DFT results

rev-vdW-DF2//r²SCAN+rVV10 predicts that amorphous Al2O3 with 14.4 S-for-O substitutions per nm² on its originally clean surface (lateral cell area of 1.11 nm²) (remark: a rebuilt layer, which a real surface needn't reach; one patch of a glass that a learned potential made; the slab may be too thin) has a vacuum level shift relative to the unmodified surface, referenced to the electrostatic potential deep in the slab of 1.04 eV.
RPBE//r²SCAN+rVV10 gives Ge(110) with one H on every top Ge atom after H→Br exchange of 6.6 per nm² (lateral cell area of 1.36 nm²) (remark: r2SCAN+rVV10 missed its lab check on level shifts) a vacuum level shift relative to the unmodified surface, referenced to the electrostatic potential deep in the slab of 1.19 eV.
r²SCAN+rVV10 gives GaN(0001), with three F for every four top Ga atoms, after replacing 1.0 N per nm² by 3 F each (1.05 nm² cell) (remark: a rebuilt layer, which a real surface needn't reach; the polar slab has an unscreened field) a vacuum level shift relative to the unmodified surface, referenced to the electrostatic potential deep in the slab of -0.47 eV.
HSE06//r²SCAN+rVV10 gives InP(110) + 5.4 Br/nm² (adsorbed on the bare surface) (lateral cell area of 1.47 nm²) (remark: a rebuilt layer, which a real surface needn't reach; r2SCAN+rVV10 missed its lab check on level shifts) a vacuum level shift relative to the unmodified surface, referenced to the electrostatic potential deep in the slab of 1.35 eV.
HSE06//r²SCAN+rVV10 predicts that α-quartz SiO2(10-10) with 7.6 vicinal silanols per nm², after adsorbing 4.6 HF per nm² (lateral cell area of 1.31 nm²) has a vacuum level shift relative to the unmodified surface, referenced to the electrostatic potential deep in the slab of 0.25 eV.
rev-vdW-DF2//r²SCAN+rVV10 predicts that clean adatom/rest-atom reconstructed Si(111)-(2×2) after uptake of 2.0 HF/nm² (lateral cell area of 1.53 nm²) (remark: a rebuilt layer, which a real surface needn't reach; r2SCAN+rVV10 missed its lab check on level shifts) has a vacuum level shift relative to the unmodified surface, referenced to the electrostatic potential deep in the slab of 0.30 eV.
rev-vdW-DF2//r²SCAN+rVV10 gives restructured pre-fluorinated monoclinic HfO2(-111) carrying F, following adsorption of 0.8 HF molecules per nm² (lateral cell area of 1.31 nm²) (remark: a rebuilt layer, which a real surface needn't reach) a vacuum level shift relative to the unmodified surface, referenced to the electrostatic potential deep in the slab of -0.34 eV.
r²SCAN+rVV10 predicts that TiO2-terminated tetragonal SrTiO3 (001), bare before modification, with 2.5 O/nm² substituted by 2 F each (lateral cell area of 1.21 nm²) has a vacuum level shift relative to the unmodified surface, referenced to the electrostatic potential deep in the slab of 1.11 eV.
HSE06//r²SCAN+rVV10 predicts that hydroxylated bixbyite Y2O3(111), with 3.1 bridging OH per nm², after adsorbing 3.1 HCl per nm² (1.94 nm² cell) (remark: a rebuilt layer, which a real surface needn't reach) has a vacuum level shift relative to the unmodified surface, referenced to the electrostatic potential deep in the slab of 0.92 eV.
r²SCAN+rVV10 gives F-substituted m-WO3(001), initially bare, with 3.7 O per nm² removed and 2 F added for each (lateral cell area of 1.08 nm²) (remark: a rebuilt layer, which a real surface needn't reach) a vacuum level shift relative to the unmodified surface, referenced to the electrostatic potential deep in the slab of 1.12 eV.
rev-vdW-DF2//r²SCAN+rVV10 predicts that a rearranged form of bare monoclinic ZrO2(001), after adsorbing 0.9 HF per nm² (1.07 nm² cell) has a vacuum level shift relative to the unmodified surface, referenced to the electrostatic potential deep in the slab of -0.39 eV.
rev-vdW-DF2//r²SCAN+rVV10 gives hydrogen-terminated diamond(100) (2×1), a single H on every dimer atom, after 4.0 HCl per nm² have adsorbed (lateral cell area of 1.01 nm²) (remark: a rebuilt layer, which a real surface needn't reach; r2SCAN+rVV10 missed its lab check on level shifts) a vacuum level shift relative to the unmodified surface, referenced to the electrostatic potential deep in the slab of 0.69 eV.